{"compound": "bare Cu(111)", "system": "reaction C2H5S2* → C2H5S* + S* at a full inhibitor layer of 1,2-ethanedithiol (bound by ethanedithiol → C2H5S2* + ½ H2; 6.1 per nm²), 1.48 nm² cell", "method": "r2SCAN+rVV10", "remark": "a surface atom is also pulled from its site", "dTS(S–C) of the bond cleaved in the reaction [Å]": 2.34, "lower bound on the magnitude of the imaginary vibrational frequency at the transition state [1/cm]": 240}